Computed values

PBEsol on HSE06 geometries gives an interstitial H atom in hexagonal BN (at the measured lattice, charge 0, spin 1/2, about C3v symmetry, nucleus: B with 1 H at 1.37 Å and 3 N at 1.48 Å, 1.37 Å from the atom with the most spin) (remark: this charge is never the stable one) an isotropic ¹¹B hyperfine coupling a of -17.0 MHz, an axial ¹¹B hyperfine coupling b (A∥ = a + 2b) of 8.22 MHz, a quadrupole coupling eQVzz/h of ¹¹B of 1.63 MHz and a net spin on the atom (in its Voronoi cell) of 0.031 electrons.